{"compound": "baddeleyite-type HfO2", "system": "substitutional silicon on the hafnium site next to substitutional carbon on the oxygen site, charge -1, spin 1/2, on the O site with 4 Hf at a mean 2.20 Å, about C1 symmetry, nucleus: C with 1 Si at 1.85 Å and 3 Hf at 2.33 to 2.51 Å, part of the defect and with the most spin", "method": "HSE06 hybrid DFT", "remark": "this charge is never the stable one", "smallest-magnitude principal component of the carbon-13 HFC tensor [MHz]": -11.2, "principal ¹³C hyperfine coupling constant of intermediate magnitude [MHz]": -13.3, "A(¹³C) principal value (largest in magnitude) [MHz]": 167, "core spin-polarisation contribution to the ¹³C Fermi contact term [MHz]": -68.9}
{"compound": "zinc-blende SiGe", "space_group": "F-43m, no. 216", "system": "substitutional silver on the silicon site, an ordered alloy, charge +1, spin 1, about Cs symmetry, nucleus: Ge with 3 Si at 2.37 to 2.40 Å and 1 Ag at 2.53 Å, 4.16 Å from the atom with the most spin, mean of 2 alike", "method": "DD-PBE0 on HSE06 geometries", "remark": "the isotropic part lacks core polarization", "isotropic component of the germanium-73 hyperfine tensor [MHz]": -14.4, "⁷³Ge dipolar hyperfine constant T (A∥ = a_iso + 2T) [MHz]": -5.77}
{"compound": "product complex of the gas-phase ligand exchange MnCp2 + AlCl3 → MnCpCl + AlCpCl2", "system": "sextet", "method": "PBE0-D3(BJ)//ωB97X-D3(BJ) (ωB97X-V for some structures)", "remark": "not checked against measurements; a ground state's spin is unsure", "enthalpy at 298 K with respect to the infinitely separated reactants [kJ mol⁻¹]": -132.5}
{"compound": "GeO2/Ge(001) interface with a nearby oxygen vacancy", "system": "2.1 Å into the amorphous GeO2 from interface 1, total charge 0, reaction: Ge-Ge + HF → Ge-F + H-Ge", "method": "r2SCAN meta-GGA", "remark": "one path at one site in one model; the reactants have a lower arrangement; not checked against measurements", "ΔE‡ (forward) [eV]": 2.01, "reaction energy (negative = exothermic) [eV]": 0.42}